Calculated properties

With r2SCAN on r2SCAN+rVV10 geometries, we obtain for the adsorbed product of the step O-MoCl3(OH)* + H2O → O-MoCl2(OH)2* + HCl (earlier: MoCl5 binds at O-H and loses Cl as HCl, then H2O replaces the grafted group's Cl with OH, releasing HCl) on (101) surface of α-cristobalite SiO2 with a single-silanol density of 4.9 nm⁻² (adsorbate coverage of 0.61 per nm²) (remark: the product may have lower forms) a vacuum level with the adsorbate relative to that of the adsorbate-free surface of 0.12 eV.